Calculated properties

Si(100)-2×1:H, with a single H on every dimer atom, reaction Ru(C6H6)(chd) → Ru(C6H6)* + chd (Ru(C6H6)(chd) = (benzene)(1,3-cyclohexadiene)ruthenium), 1.18 nm² cell by optB88-vdW//r2SCAN+rVV10 (remark: r2SCAN+rVV10 missed its lab check on barriers; a lower path may exist; from a constrained structure, not a true saddle; the products lie above the transition state) -> surface reaction barrier starting from the adsorbed state 1.50 eV, transition-state energy referenced to the reactants at infinite separation 0.77 eV